Calculated properties

## Ru(EtCp)2 adsorbed on Co(0001), with a full layer of H in fcc hollows, coverage 1.19 per nm², intact
r2SCAN+rVV10 results
remark: a dense layer's value rather than a lone molecule's
d_min(H_ads···Co_surf), nonbonded: 2.81 Å